solid C10H24B2N4 (SMILES CN(C)B(C#CB(N(C)C)N(C)C)N(C)C), molecular crystal in the P-1 structure, primitive cell of 4 formula units / rev-vdW-DF2 / mean distance between bonded boron and carbon atoms: 1.543 Å / mean distance between bonded boron and nitrogen atoms: 1.434 Å / min. intermol. B-H dist.: 2.80 Å / min. intermol. C-H dist.: 2.67 Å / smallest intermolecular H–H separation: 2.22 Å